When the point defect Si_i× in Ca3 Cu4 Si2 [#12] (27-atom supercell, elemental reference states) is calculated with PET-OMat-S (machine-learned potential), the defect formation energy is 0.11 eV.

We ran vdW-DF2 on Pb substituting for In (site 6 of 7) in In7GaAs6Sb2 [Pm] (1 in 14) (remark: doubtful: it includes the strain energy of another functional's geometry) and found that its substitution energy is 0.69 eV.

We ran r²SCAN+SOC on Ge3 Si1 Ti1 W1(100) [#5] (8.4-Å-thick slab) and found that its density of states within about 0.2 eV of the Fermi level is 0.439 states/eV per atom.

We ran r²SCAN on Si substituting for As in rock-salt InAs [Fm-3m] (12.5% Si) and found that its density of states within about 0.4 eV of the Fermi level is 0.485 states/eV per atom.

We ran r²SCAN on Fe2 Mn1 Ni3 [#12] and found that its volume is 11.7 Å³/atom.

We ran HSE06 on Ba2 Ir1 O4(100) [#139] (8.0-Å-thick slab) and found that its density of states within about 0.2 eV of the Fermi level is 0.242 states/eV per atom.

We ran MACE-MPA-0 (machine-learned potential) on the point defect V_Br× (site 3 of 3) in Br5 Sb1 Sr4 [#12] (30-atom supercell, elemental reference states) and found that its defect formation energy is 3.76 eV.

We ran optPBE-vdW on the point defect Pt_Ag× in Ag1 Hf1 Pt6 [#123] (32-atom supercell, elemental reference states) (remark: doubtful: it includes the strain energy of another functional's geometry) and found that its defect formation energy is -0.01 eV.

When the (10-10) surface of Fr2ThI6 [P-3m1] (7.3 Å film) is calculated with HSE06, the calculated band gap is 4.19 eV.

When the point defect Fe_Ni in L12 Ni3Sn [#221] (site fraction 1/24) is calculated with PBEsol, the density of states within about 0.4 eV of the Fermi level is 0.745 states/eV per atom, the spin polarisation near the Fermi level is -16.89 %, the net spin moment of the cell is 3.199 μB and the largest spin moment on one atom is 2.403 μB.

We ran r²SCAN on the point defect V_Hf× (site 4 of 4) in ordered Hf1.25Zr0.25Ti0.5N [#1] (cell size N_atoms = 36) and found that its density of states within about 0.4 eV of the Fermi level is 0.486 states/eV per atom.

When Bi2 Mg1 [#12] is calculated with OFR2, the calculated band gap is 0.00 eV.

When Au2 Ga1 Sn2 [#36] is calculated with PBEsol (remark: without LO-TO splitting), the top optical phonon is 201 cm-1.

When a neutral W vacancy in W2MoVTe8 [Imm2] (24-atom cell, from the pure elements) is calculated with rVV10, the defect formation energy is 1.91 eV.

When the point defect Cr_i× in Cr1 Cu1 In1 S4 [#74] (cell size N_atoms = 28) is calculated with HISS, the net spin moment of the cell is 14 μB and the largest spin moment on one atom is 2.945 μB.

When As substituting for Se (site 2 of 3) in WMoSe3Te [P-6m2] (1 in 18) is calculated with mTASK (remark: doubtful), the net spin moment of the cell is 0.400 μB and the largest spin moment on one atom is 0.060 μB.